DFT results

tetragonal RhV8 (I4/mmm, tetragonal), Hf_V center (next to 8 V), sublattice concentration 1/24 / mBEEF (remark: doubtful: it includes the strain energy of another functional's geometry) / substitution energy 0.89 eV
tetragonal Cd4Mg2YLa (P4/mmm, tetragonal) / HSE / average DOS within approximately ±0.4 eV of the Fermi level 0.334 states/eV per atom / Hill shear modulus 28.58 GPa / Hill-averaged Young's modulus 72.63 GPa / second-order elastic constant C11 98.71 GPa / second-order elastic constant C12 20.86 GPa / second-order elastic constant C13 39.75 GPa
cubic MnCr2V (F-43m, cubic) / r²SCAN (remark: doubtful) / average DOS within approximately ±0.4 eV of the Fermi level 0.292 states/eV per atom / spin polarisation of the electronic states near the Fermi level 30.51 % / maximum local spin moment 2.873 Bohr magnetons
InGa2P2As (Imm2) / GFN1-xTB (tight binding) / Hill shear modulus 31.29 GPa / Hill-averaged Young's modulus 81.39 GPa / νH 0.300 / polycrystalline longitudinal sound velocity 4.906 km s⁻¹ / transverse sound velocity vt of the polycrystalline aggregate 2.620 km s⁻¹ / Debye temperature ΘD from the average sound velocity 303.1 K
rhombohedral Ni2TiHf(11-20) surface (R-3m, rhombohedral), film 8.3 angstroms in thickness / MGGAC / average DOS within approximately ±0.2 eV of the Fermi level 0.768 states/eV per atom
monoclinic HfSSe (P2_1/m, monoclinic), sheet, 2-layer / HSE06+D3(BJ) / computed direct band gap 1.491 eV
monoclinic ZnCd5SeTe5 (Cm, monoclinic), P_Te center (site 1 of 5), sublattice concentration 1/15 / HSE / computed maximum gap around the Fermi energy 1.296 eV / computed energy gap between occupied and unoccupied states 0.000 eV
tetragonal Ir2SrSi2(1 0 0) surface (I4/mmm, tetragonal), film 16.4 angstroms in thickness / HSE / average DOS within approximately ±0.2 eV of the Fermi level 0.346 states/eV per atom
TiTa2Nb3Ge3 (R3) / r²SCAN / atomic volume 18.1 Å3/atom
orthorhombic SnPbTe2 (Amm2, orthorhombic) / r2SCAN+rVV10 / CBM effective mass 0.19 m0
Cr3Si-type RhNb3, Pd_Nb center, sublattice concentration 1/24 / r²SCAN / unit-cell parameter a 5.135 Å / mean distance between the dopant and its 14 nearest neighbours 2.980 Å / ΔV_atom/V_atom -0.786 %
trigonal Mn3Cr2V4(11-20) surface (P-3m1, trigonal), film 8.0 angstroms in thickness / r²SCAN / computed energy gap 0.00 eV
cubic Fe11Si5 (Pm-3m, cubic), Ge_Si center (site 2 of 3), sublattice concentration 1/10 / OFR2 / average DOS within approximately ±0.4 eV of the Fermi level 0.750 states/eV per atom / net spin magnetic moment per cell 24.92 Bohr magnetons / maximum local spin moment 2.611 Bohr magnetons
tetragonal Co5BSi2(1 0 1) surface (I4/mcm, tetragonal), film 3.8 angstroms in thickness / r²SCAN / mean nearest-neighbour distance 2.111 Å / slab thickness between the outermost nuclei 2.548 Å / shortest interatomic distance 1.823 Å
monoclinic Sn3Si5C4Ge4 (Cm, monoclinic) / r²SCAN / atomic volume 17.3 Å3/atom
Ru5Si3 (Pbam), Fe substituting for Ru (next to 7 Ru and 6 Si), 1 in 20 / HSE / substitution energy 0.21 eV
rhombohedral Al2B4N5P (R3, rhombohedral), sheet, 2-layer / HSE06+D3 / computed direct band gap 2.032 eV
monoclinic B6As5Sb (Pm, monoclinic), neutral Vac_As center (site 1 of 5), periodic cell with 48 atoms / GGA-PBEsol / net spin magnetic moment per cell 1 Bohr magnetons / maximum local spin moment 0.235 Bohr magnetons
orthorhombic Zr3SiN(1 0 0) surface (Cmcm, orthorhombic), film 5.1 angstroms in thickness / r2SCAN+SOC / specific surface energy 2.32 J m-2
hexagonal InFe3(10-10) surface (P6_3/mmc, hexagonal), film 9.3 angstroms in thickness / SOGGA / average DOS within approximately ±0.2 eV of the Fermi level 0.900 states/eV per atom / spin polarisation of the electronic states near the Fermi level -35.87 % / maximum local spin moment 2.609 Bohr magnetons
cubic InZnScMg(1 1 0) surface (F-43m, cubic), film 7.2 angstroms in thickness / LDA / work function 3.88 eV
hexagonal CuCoSr2P2 (P-6m2, hexagonal), neutral Vac_P center (next to 3 Cu), supercell size: 24 atoms, reference: pure elements / PET-OMat-S (machine-learned potential) / defect formation energy 3.21 eV
Al3C (R-3m), Ge substituting for Al (12-fold site), 1 in 21 / PET-OMat-S (machine-learned potential) / substitution energy 0.17 eV
rhombohedral Ba2N(10-11) surface (R-3m, rhombohedral), film 6.7 angstroms in thickness / SOGGA / average DOS within approximately ±0.2 eV of the Fermi level 0.548 states/eV per atom